DFT results

Task: estimate the r²SCAN+rVV10, against HSE06's band edges result for the H interstitial (Hᵢ) in MoW₃Se₈ in P6̄m2.
Answer: deepest defect transition level, from the nearer of the VBM and CBM 0.32 eV, depth of the donor charge transition level from the CBM 0.32 eV, acceptor ionization energy ΔEA from the valence band edge 1.32 eV and formation energy of H_i⁺ at the VBM 0.95 eV

Task: estimate the r²SCAN+rVV10, against HSE06's band edges result for the H interstitial (Hᵢ) in AuYTe₂ in Cm.
Answer: deepest defect transition level, from the nearer of the VBM and CBM 0.07 eV, depth of the donor charge transition level from the CBM 0.53 eV, acceptor ionization energy ΔEA from the valence band edge 0.07 eV and formation energy of H_i⁺ at the VBM 1.40 eV

Task: estimate the r²SCAN+rVV10, against HSE06's band edges result for interstitial H in Te2Se in P63mc.
Answer: deepest defect transition level, from the nearer of the VBM and CBM 0.03 eV, depth of the donor charge transition level from the CBM 0.03 eV, acceptor ionization energy ΔEA from the valence band edge 0.78 eV and formation energy of H_i⁺ at the VBM 0.71 eV

Q: What does r²SCAN, against HSE06's band edges give for a substitutional Te impurity at the I site (TeI) in Sr₄KP₂I₃ in Immm?
A: The deepest defect transition level, from the nearer of the VBM and CBM is 0.54 eV, the acceptor ionization energy ΔEA from the valence band edge is 0.54 eV and the classical energy barrier to non-radiative capture at the defect is 1.29 eV.

Task: estimate the r²SCAN, against HSE06's band edges result for interstitial F in CoGaAl2O6 in Cm.
Answer: deepest defect transition level, from the nearer of the VBM and CBM 0.92 eV and acceptor ionization energy ΔEA from the valence band edge 0.92 eV

Q: What does r²SCAN, against HSE06's band edges give for a substitutional N impurity at the O site (NO) in RhPtLiO₄ in P4₁22?
A: The deepest defect transition level, from the nearer of the VBM and CBM is 1.51 eV and the depth of the impurity acceptor level above the top of the valence band is 1.51 eV.

Q: What does r²SCAN+rVV10, against HSE06's band edges give for a substitutional B impurity at the C site (BC) in (NH₄)₂C₄O₄ in C2/m?
A: The deepest defect transition level, from the nearer of the VBM and CBM is 1.77 eV and the depth of the impurity acceptor level above the top of the valence band is 1.77 eV.